We ran DFT-r2SCAN on Ta₂Nb₃ in C2/m, No. 12 and found that its mean Bader charge (Ta) is -0.11 e and its mean Bader charge (Nb) is 0.07 e.

When Ba2Au2Sb in C2/m is calculated with r2SCAN+rVV10, the nearest neighbours (Au–Au) is 2.76 Å, the nearest neighbours (Au–Sb) is 2.78 Å and the nearest neighbours (Ba–Au) is 3.44 Å.

When C₁₃H₁₇NO₄ in P1̄, No. 2 is calculated with DFT-HSE06, the computed least direct gap is 5.40 eV and the computed band gap with spin-orbit coupling is 5.33 eV.

We ran DFT-r2SCAN on Cs₃TiF₈ in Cmcm, No. 63 and found that its energy above hull is 31 meV/atom, its cohesive energy is 4.29 eV/atom and its density is 3.86 g/cm³.

We ran DFT-r2SCAN on Sc₅Se₇ in C2/m, No. 12 and found that its permittivity at 633 nm (ε1) is 9.8 and its permittivity at 633 nm (ε2) is 0.91.

We ran DFT-HSE06 on Cs₂UNp₂S₆ in C2/m, No. 12 and found that its computed band gap is 1.5 eV.

We ran DFT-r2SCAN on ZrZnGaAl in Pmmm, No. 47 and found that its plasma frequency is 5.78 eV, its rms Fermi velocity is 9.83 ×10⁵ m/s, its resistivity times mean free path is 15.1 ×10⁻¹⁶ Ω m², its lowest plasma frequency is 5.69 eV, its highest plasma frequency is 5.92 eV and its resistivity times mean free path along best axis is 14.6 ×10⁻¹⁶ Ω m².

We ran DFT-r2SCAN on MgInGaSn in F-43m and found that its states at the Fermi level is 0.28 per eV per atom.